Pd4NiCuSn2 intermetallic (space group Pmmm), shear strain of +3% between the [010] and [001] directions by HSE06 hybrid DFT -> DOS near E_F (about ±0.2 eV) 0.305 states/eV per atom, strain energy 2.828 meV atom⁻¹, shear component of the stress tensor 2.047 GPa
L11 PtCu (space group R-3m) by r²SCAN+rVV10 -> DOS near E_F (about ±0.2 eV) 0.392 states/eV per atom, avg. Fermi velocity v_F 7.957 10⁵ m/s
MoN (space group P63/mmc) by MS1 -> DOS near E_F (about ±0.2 eV) 0.347 states/eV per atom
2H-niobium diselenide (space group P6_3/mmc), +2% uniaxial deformation along [11-20], cell otherwise fixed by vdW-DF3-opt1 -> DOS near E_F (about ±0.2 eV) 0.982 states/eV per atom, strain energy 3.651 meV atom⁻¹, uniaxial stress σ (positive in tension) 2.695 GPa
ScZrP2 (space group R-3m) by DFT (PBEsol) -> DOS near E_F (about ±0.2 eV) 0.382 states/eV per atom, avg. Fermi velocity v_F 6.208 10⁵ m/s, VRH shear modulus G 75.74 GPa, polycrystalline Young's modulus (Hill) 188.9 GPa, elastic stiffness coefficient c11 221.7 GPa, elastic stiffness coefficient c12 62.34 GPa
FeNi5As (space group P4/mmm), at 2.5 GPa by HSE06 hybrid DFT -> DOS near E_F (about ±0.2 eV) 0.169 states/eV per atom, spin polarization around the Fermi energy -1.29 %, highest spin moment of any atom 3.563 Bohr magnetons
4H-silver (space group P6_3/mmc), +2% [11-20] uniaxial strain by DFT (PBEsol) -> DOS near E_F (about ±0.2 eV) 0.272 states/eV per atom, avg. Fermi velocity v_F 13.64 10⁵ m/s, strain energy 1.110 meV atom⁻¹, uniaxial stress σ (positive in tension) 1.405 GPa
tungsten (space group Pm-3n), +1% [111] uniaxial strain by LAK (remark: doubtful: the k-mesh, or the interpolation on it, may be too coarse) -> DOS near E_F (about ±0.2 eV) 0.293 states/eV per atom
BaPdMnGa (space group R3m) by r2SCAN meta-GGA -> DOS near E_F (about ±0.2 eV) 0.339 states/eV per atom, avg. Fermi velocity v_F 4.786 10⁵ m/s, spin polarization around the Fermi energy 65.27 %, VRH shear modulus G 20.08 GPa, polycrystalline Young's modulus (Hill) 53.06 GPa, elastic stiffness coefficient c11 118.4 GPa
1T-tantalum disulfide by LDA+SOC -> DOS near E_F (about ±0.2 eV) 0.505 states/eV per atom
full-Heusler TiRu2Ga by HSE06 hybrid DFT -> DOS near E_F (about ±0.2 eV) 0.642 states/eV per atom, avg. Fermi velocity v_F 4.197 10⁵ m/s
Mg2Sc2Pt3 intermetallic (space group R-3m) by SCAN+rVV10 -> DOS near E_F (about ±0.2 eV) 0.519 states/eV per atom
Sc2IrAgAl4 intermetallic (space group Amm2), -1.5% biaxial strain in (010), no Poisson relaxation by DFT-LDA -> DOS near E_F (about ±0.2 eV) 0.466 states/eV per atom
Hf4Ru5Ga intermetallic (space group P4/mmm) by DFT-LDA -> DOS near E_F (about ±0.2 eV) 0.231 states/eV per atom
RhAg3Cu4 intermetallic (space group P2/m) by HSE06 hybrid DFT -> DOS near E_F (about ±0.2 eV) 0.353 states/eV per atom
strontium iron tantalum oxide Sr2FeTaO6 (space group Fm-3m) by DFT (PBEsol) (remark: doubtful: two programs disagree under PBEsol) -> DOS near E_F (about ±0.2 eV) 0.214 states/eV per atom, spin polarization around the Fermi energy 8.13 %, VRH shear modulus G 70.57 GPa, polycrystalline Young's modulus (Hill) 181.4 GPa, elastic stiffness coefficient c11 207.7 GPa, Hill-averaged Poisson ratio 0.285
Ag5Zn4Al intermetallic (space group P4/mmm) by HSE12+SOC -> DOS near E_F (about ±0.2 eV) 0.201 states/eV per atom
Ba2AuAg3Pb4 (space group P-4m2) by revTPSS -> DOS near E_F (about ±0.2 eV) 0.536 states/eV per atom
VWFe4 (space group F-43m) by optB88-vdW (remark: doubtful) -> DOS near E_F (about ±0.2 eV) 1.477 states/eV per atom, spin polarization around the Fermi energy -10.89 %, highest spin moment of any atom 1.467 Bohr magnetons
LaCuPb (space group P63mc), on the lattice of DyCuPb by HSE06 hybrid DFT -> DOS near E_F (about ±0.2 eV) 0.125 states/eV per atom
tantalum niobium molybdenum arsenide TaNb2MoAs4 (space group Pmm2) by DFT (PBEsol) (remark: doubtful: the average over energy may be far from the value at the Fermi level itself, and can even change the other way) -> DOS near E_F (about ±0.2 eV) 0.377 states/eV per atom
VFeCoAu (space group Pmmm) by DFT (PBEsol) (remark: doubtful) -> DOS near E_F (about ±0.2 eV) 0.783 states/eV per atom, avg. Fermi velocity v_F 2.267 10⁵ m/s, spin polarization around the Fermi energy -86.72 %, VRH shear modulus G 124.2 GPa, polycrystalline Young's modulus (Hill) 308.8 GPa, highest spin moment of any atom 1.779 Bohr magnetons
PtZn8 intermetallic (space group I4/mmm) by DFT-LDA -> DOS near E_F (about ±0.2 eV) 0.272 states/eV per atom
lanthanum tin selenide La4SnSe3 (space group I4/mmm), -0.75% [110] uniaxial strain by DFT (PBEsol) -> DOS near E_F (about ±0.2 eV) 0.442 states/eV per atom, strain energy 0.341 meV atom⁻¹, uniaxial stress σ (positive in tension) -0.493 GPa